| Crystal | Space group | Method | Result |
|---|---|---|---|
| BaAgGa2Ge | Imm2 | r²SCAN | mean Bader charge on barium atoms 1.24 e; mean Bader charge on silver atoms -0.38 e; mean Bader charge on gallium atoms -0.09 e; mean Bader charge on germanium atoms -0.67 e |
| Hg2Tl6Te3 | P-1 | r2SCAN+rVV10 | imaginary part of the dielectric constant due to interband transitions at 0.5 eV 1.2; imaginary part of the dielectric constant due to interband transitions at 0.75 eV 1.9; imaginary part of the dielectric constant due to interband transitions at 1 eV 16; imaginary part of the dielectric constant due to interband transitions at 1.25 eV 26; imaginary part of the dielectric constant due to interband transitions at 1.5 eV 25; imaginary part of the dielectric constant due to interband transitions at 2 eV 28 |
| LaMn2Ni3 | P6/mmm | r²SCAN | N_5d(E_F) of La in states/(eV·La atom) 0.43; N_4f(E_F) of La in states/(eV·La atom) 0.079; N_3d(E_F) of Mn in states/(eV·Mn atom) 0.29; N_3d(E_F) of Ni in states/(eV·Ni atom) 0.36 |
| La6RhGe2 | P-62m | r²SCAN | calculated electronic band gap 0.00 eV |
| CsPuSnF6 | P1 | r²SCAN | energy separation to the next valence band of the same spin 0.16 eV; energy spacing ΔE between the α- and β-spin valence-band tops 2.53 eV |
| ordered In0.5Ga0.5S | C2/c | HSE | calculated electronic band gap 0.96 eV |
| TlAgMnCl4 | P2_1/m | r2SCAN+U+rVV10 | energy separation to the next valence band of the same spin 0.14 eV |
| Mg2Pt2Zn3 | C2/m | r²SCAN | shortest Zn–Zn distance 2.62 Å; first-neighbor distance r(Pt–Zn) 2.65 Å; shortest Mg–Mg distance 2.71 Å |
| Ca3Ag4Sn4 | Immm | r²SCAN | mean Bader charge on calcium atoms 1.38 e; mean Bader charge on silver atoms -0.48 e; mean Bader charge on tin atoms -0.56 e |
| MgNbNi6 | P4/mmm | r²SCAN | mean Bader charge on magnesium atoms 1.59 e; mean Bader charge on niobium atoms 1.28 e; mean Bader charge on nickel atoms -0.48 e |
| mascagnite ((NH4)2SO4) | - | r2SCAN+rVV10 | electron effective mass along the b axis 0.51 m₀; electron effective mass along the c axis 0.52 m₀; electron mass parallel to the a-axis 0.53 m₀ |
| Zn3Ga2Al2 | P-1 | r²SCAN | 400–700 nm absorption cross section per volume of a sphere in water in the small-particle limit 6.1 μm²/μm³; 700–1350 nm absorption cross section per volume of a sphere in water in the small-particle limit 1.7 μm²/μm³ |
| Rb2Hg2PdBr2Cl6 | C2/m | r2SCAN+rVV10 | modulus of the bromine nuclear quadrupole coupling e²Qq/h 343 MHz; highest-frequency Br NQR line 172 MHz |
| CrNi9In2 | P4/mmm | r²SCAN | unscreened plasma frequency 2.71 eV; √⟨v_F²⟩ 1.96 ×10⁵ m/s; ρλ 18.1 ×10⁻¹⁶ Ω m²; minimum plasma frequency 2.23 eV; largest principal plasma frequency 2.92 eV; resistivity × MFP along the best axis 15.5 ×10⁻¹⁶ Ω m² |
| TiRhAs | Pnma | r²SCAN | reflectance at a wavelength of 450 nm 53 %; reflectance at a wavelength of 550 nm 53 %; reflectance at a wavelength of 633 nm 55 %; reflectance at a wavelength of 650 nm 55 % |
| Sc2Cu3Al | P6_3/mmc | r²SCAN | calculated electronic band gap 0.00 eV |